1. AgHg₂InS₂Se₂ (space group Cm, no. 8): TPSS (remark: doubtful: it includes the strain energy of another functional's geometry) enthalpy of mixing ΔH_mix from the Cm end members AgHg₂InS₄ and AgHg₂InSe₄ 8.876 meV/atom